Calculated properties

At the GGA-PBE level, the (110) surface of CrS2 (I-42d) (7.2 Å film) (remark: doubtful: it includes the strain energy of another functional's geometry) shows a specific surface energy of -0.2 J m-2.

At the mBJ level, the V_Al× defect (4-fold site) in θ-alumina (supercell size: 30 atoms) shows a total magnetization of the cell of 3 Bohr magnetons and a largest single-site spin moment (m_max) of 0.770 Bohr magnetons.

According to GGA-PBE, tetragonal ordered Hf₀.₅Zr₀.₅O₂ (P4̄m2) has a unit-cell edge length a of 3.612 Å and a c of 5.261 Å.

According to r²SCAN, the In_Ge defect (site 4 of 5) in trigonal ordered Ge₀.₆₂₅Si₀.₃₇₅ (P3m1) (substitution level 1/20) has a calculated energy gap between occupied and unoccupied states of 0.000 eV.

At the PBE+D3(BJ) level, NbWS2Se2 (Pmm2) shows an atomic volume of 19 Å³ per atom.

According to PET-OMat-S (machine-learned potential), the (010) surface of HfSnO4 (Cmmm) (10.2 Å film) has a specific surface energy of 1.2 J m-2.

According to GGA-PBE, the Sn_Si defect in hexagonal LaCuSi (P6₃/mmc) (substitution level 1/8) (remark: doubtful: it includes the strain energy of another functional's geometry) has a substitution energy of 0.3 eV.

At the revPBE+D3(BJ) level, orthorhombic Ca₁₂BiP₂Sb₃O₃ (Fmm2) shows an atomic volume of 24 Å³ per atom.